Computed values

AuCu<sub>4</sub>Mg<sub>3</sub>Zn (space group Fmm2) by WC (remark: doubtful: it includes the strain energy of another functional's geometry) → alloy formation enthalpy from the I4/mmm parent compounds AuCu<sub>4</sub>Zn<sub>4</sub> and AuCu<sub>4</sub>Mg<sub>4</sub> -10.95 meV atom⁻¹